| Compound | Space group | Functional | Result |
|---|---|---|---|
| HgC₄N₂H₄Cl₂ | Imma, #74 | r²SCAN+rVV10 | density of states effective mass for electrons 5.5 m0; effective DOS Nc (T = 300 K) 3.2e+20 cm^-3; CB1–CB2 separation 0.49 eV; hole eff. mass 1.9 m0; effective hole mass for density of states calculations 4.8 m0; valence band effective density of states Nv at 300 K 2.6e+20 cm^-3 |
| Li6CaBr8 | Fm-3m | DFT-r2SCAN | density of states effective mass for electrons 0.37 m0; effective DOS Nc (T = 300 K) 5.5e+18 cm^-3; CB1–CB2 separation 0.33 eV; hole eff. mass 1.8 m0; effective hole mass for density of states calculations 5.8 m0; valence band effective density of states Nv at 300 K 3.5e+20 cm^-3 |
| Ca₃SnSe₄ | P4/mmm, #123 | r²SCAN+rVV10 | density of states effective mass for electrons 0.45 m0; effective DOS Nc (T = 300 K) 7.6e+18 cm^-3; CB1–CB2 separation 0.76 eV; hole eff. mass 0.10 m0; effective hole mass for density of states calculations 0.58 m0; valence band effective density of states Nv at 300 K 1.1e+19 cm^-3 |
| LiCuV4O12 | C2 | DFT-r2SCAN | density of states effective mass for electrons 3.4 m0; effective DOS Nc (T = 300 K) 1.6e+20 cm^-3; ΔE to next CB (same spin) 0.03 eV; exchange splitting between the conduction band minima of the two spin channels 2.15 eV; hole eff. mass 3.3 m0; effective hole mass for density of states calculations 2.3 m0 |